## surface reaction H2* + Cl* → HCl* + H* on the Si-terminated TaSi2(10-12) surface
optB88-vdW//rev-vdW-DF2 results
remark: not checked against measurements
reaction energy (each species adsorbed separately): 0.83 eV

## Ga2O3 in the amorphous state, Ga atom (bonded to 5 O; 3.54 Å from the defect) at an O vacancy (charge +2; the missing O was bonded to 3 Ga; nearest metals Ga at 2.1 Å, Ga at 2.4 Å, Ga at 3.0 Å, Ga at 3.2 Å and Ga at 3.5 Å)
HSE06 on r²SCAN geometries results
remark: such values missed their lab check; a learned potential made the glass; the structure isn't a minimum in HSE06; includes a lasting rearrangement of the glass
quadrupole coupling C_Q of ⁷¹Ga: -11.8 MHz

## bare W(110) surface, reaction [C5H7O2]* + Ru(EtCp)2 → EtCp* + [C5H7O2]Ru(EtCp)* (Ru(EtCp)2 = bis(ethylcyclopentadienyl)ruthenium) at a full inhibitor layer of acetylacetone (enol) (bound by Hacac → C5H7O2* + ½ H2; 2.7 per nm²), 1.48 nm² periodic slab model
r²SCAN+rVV10 results
remark: not checked against measurements; from a constrained structure, not a true saddle
transition-state energy (relative to the separated reactants): 4.76 eV
activation barrier (from the adsorbed state): 5.55 eV

## reaction TiI4* + SiI3* → TiI3* + SiI4* on Si-terminated TiSi(210) (axes b < c < a)
rev-vdW-DF2 results
remark: close to its periodic image, so may depend on the cell's size; a lower path, on which other bonds change too, may exist; a much lower path may exist
Ti-I distance in the transition state (breaking bond): 3.41 Å
I-Si distance in the transition state (forming bond): 2.73 Å
magnitude of the transition state's imaginary frequency (rigid slab): 32 cm-1
net Bader charge on the adsorbate in the transition state: -0.70 e
zero-point correction to the forward barrier: 0.01 eV

## first transition state in the aqueous cleavage of the Si-O bond of Si(OH)2F-OSi(OH)3 (a cluster model of SiO2) by water (helped by H2PO4⁻), 3 further explicit waters, etchant at 1 mol/L, associative path; at this point: Si-O forms
ωB97M-V/SMD//B3LYP-D4 results
Si-O Wiberg bond order (bond to the leaving group): 0.70
intrinsic atomic orbital charge on the central Si: 1.96 e
intrinsic atomic orbital charge on the leaving O: -1.02 e
Si-O Wiberg bond order (forming bond): 0.24

## hcp Ru(0001) / B20 PtAl(001) junction, written bottom/top, 15:4 surface unit cells matched, mismatch strain up to 1%, each crystal twisted by 7° from the previous one (close-packed rows)
r2SCAN results
remark: this method missed its lab check; an idealized interface
work of adhesion (between the lower Ru and the upper PtAl): 2.97 J/m²

## single gas-phase pair of neutral Na and Pd atoms, lowest unrestricted SCF solution located
scalar-relativistic LDA results
remark: unlike r2SCAN's
net number of unpaired spins (0.35 Å apart): 1
net number of unpaired spins (0.6 Å apart): 3

## Ru(Me-amd)2(CO)2 adsorbed on Al-terminated RuAl(100), Me-amd: N,N'-dimethylacetamidinate
detailed balance with unit sticking on optB88-vdW//rev-vdW-DF2 results
remark: the same calculation in rev-vdW-DF2 missed its lab check on binding energies
log10 of the desorption rate constant in s⁻¹ (200 °C): -3.4
log10 of the desorption rate constant in s⁻¹ (300 °C): 1.1
log10 of the desorption rate constant in s⁻¹ (400 °C): 4.2